First-principles data

Q: What does r2SCAN+rVV10 give for BaAg2SiS4 (space group I222, No. 23)?
A: The magnetization M is 0.00 Bohr magnetons per atom.

Q: What does r2SCAN+rVV10 give for SrLaAl3O7 (space group Cmm2, No. 35)?
A: The magnetization M is 0.00 Bohr magnetons per atom.

Task: estimate the r2SCAN+rVV10 result for Li2AuSb (space group F-43m, No. 216).
Answer: magnetization M 0.00 Bohr magnetons per atom

Task: estimate the r2SCAN result for PrAuIn (space group P-62m, No. 189) (remark: 4f moments left out).
Answer: magnetization M 0.00 Bohr magnetons per atom

Task: estimate the r2SCAN result for Ta2Si (space group I4/mcm, No. 140).
Answer: magnetization M 0.00 Bohr magnetons per atom

Task: estimate the r2SCAN+U+rVV10 result for TiVO4 (space group Pc, No. 7).
Answer: magnetization M 0.17 Bohr magnetons per atom

Q: What does r2SCAN+rVV10 give for NaBi5Nb4O18 (space group Cm, No. 8)?
A: The magnetization M is 0.00 Bohr magnetons per atom.

Task: estimate the r2SCAN result for In8Se (space group I4/mmm).
Answer: magnetization M 0.00 Bohr magnetons per atom